Simulation summary

Calculations on substitutional Au paired with the F interstitial in Si (charge 0, spin 1, about Cs symmetry, nucleus: F with 1 Si at 1.62 Å, part of the defect, 3.01 Å from the atom with the most spin) with PBEsol on HSE06 geometries (remark: the ground state is unsure) yield a Voronoi spin population of the atom of 0.018 electrons.